Simulation summary

* TiO2 (#136), rutile-type, [001] shear of (110) planes, otherwise stress-free: PBEsol (remark: past the first instability in r2SCAN) true shear stress at a shear strain of 3.5% 4.18 GPa, true shear stress at a shear strain of 7% 8.29 GPa, true shear stress at a shear strain of 10.5% 12.3 GPa, true shear stress at a shear strain of 14% 15.9 GPa, true shear stress at a shear strain of 17.5% 18.9 GPa, true shear stress at a shear strain of 21% 21.0 GPa